DFT results

amorphous InGaZnO<sub>4</sub>, Ga atom (bonded to 5 O at 1.84 to 2.11 Å), defect-free, quenched sample 2 | r²SCAN with semicore states (remark: such values missed their lab check; a learned potential made the glass) | ⁷¹Ga C_Q -20.2 MHz
amorphous Ga<sub>2</sub>O<sub>3</sub>, Ga atom (bonded to 4 O; 3.28 Å from the defect) at interstitial H (charge +1; as a hydroxyl; nearest metals Ga at 2.4 Å, Ga at 2.5 Å, Ga at 2.7 Å, Ga at 3.1 Å and Ga at 3.3 Å) | HSE06 on r²SCAN geometries (remark: such values missed their lab check; a learned potential made the glass; includes a lasting rearrangement of the glass) | ⁷¹Ga C_Q -16.9 MHz
amorphous In-Ga-Zn oxide (In:Ga:Zn = 2:1:1), Ga atom (bonded to 4 O at 1.80 to 1.90 Å), defect-free, quenched sample 5 | r²SCAN with semicore states (remark: such values missed their lab check; a learned potential made the glass) | ⁷¹Ga C_Q 27.2 MHz
amorphous mixed oxide of indium, gallium and zinc in the atomic proportions 1:3:2, Ga atom (bonded to 4 O; 3.37 Å from the defect) at interstitial H (charge -1; as a hydroxyl; nearest metals Ga at 2.4 Å, Zn at 2.7 Å, Ga at 2.9 Å, In at 3.1 Å and In at 3.2 Å) | HSE06 on r²SCAN geometries (remark: such values missed their lab check; a learned potential made the glass; metals trap two of the electrons, and in HSE06 such forms are almost never as stable as charge +1; includes a lasting rearrangement of the glass) | ⁷¹Ga C_Q 12.4 MHz
In-Ga-O in the amorphous phase (In:Ga at. ratio 3:1), Ga atom (bonded to 4 O; 3.00 Å from the defect) at interstitial H (charge -1; as a hydroxyl; nearest metals In at 2.6 Å, Ga at 2.8 Å, Ga at 2.8 Å, In at 2.9 Å and Ga at 3.0 Å) | r2SCAN (remark: such values missed their lab check; a learned potential made the glass; it may ionize in a larger cell; metals trap two of the electrons, and in HSE06 such forms are almost never as stable as charge +1) | ⁷¹Ga C_Q 22.6 MHz | quadrupolar asymmetry parameter η<sub>Q</sub> 0.36
Ga-Zn-O in the amorphous phase (Ga:Zn at. ratio 1:2), Ga atom (bonded to 5 O at 1.87 to 2.08 Å), defect-free, quenched sample 1 | HSE06 on r²SCAN geometries (remark: such values missed their lab check; a learned potential made the glass) | ⁷¹Ga C_Q -11.2 MHz
In-Ga-O in the amorphous phase (In:Ga at. ratio 1:2), Ga atom (bonded to 5 O at 1.87 to 2.04 Å), defect-free, quenched sample 2 | HSE06 on r²SCAN geometries (remark: such values missed their lab check; a learned potential made the glass) | ⁷¹Ga C_Q -13.6 MHz
In-Ga-O in the amorphous phase (In:Ga at. ratio 1:1), Ga atom (bonded to 4 O; 3.65 Å from the defect) at an O vacancy holding two H (charge 0; as two H on metals; the missing O was bonded to 2 In and 1 Ga; nearest metals Ga at 1.9 Å, In at 2.1 Å, In at 2.2 Å, Ga at 3.6 Å and In at 3.7 Å) | r2SCAN (remark: such values missed their lab check; a learned potential made the glass) | ⁷¹Ga C_Q -18.0 MHz | quadrupolar asymmetry parameter η<sub>Q</sub> 0.55